First-principles data

Crystal, Space group, Case, Theory, Mass enhancement in the Gutzwiller approximation, Sommerfeld coefficient γ per formula unit in the Gutzwiller approximation [mJ/(mol K²)], Single-component local moment m_rms of the most magnetic site within the Gutzwiller approximation (GA) [μB]
PtRuV2, "Cmmm, orthorhombic", bands: pbesol, PBEsol+Gutzwiller, 1.11, 6.8, 1.759
MoRu, Cmmm, bands: pbesol, PBEsol+Gutzwiller, 1.06, 2.6, 1.732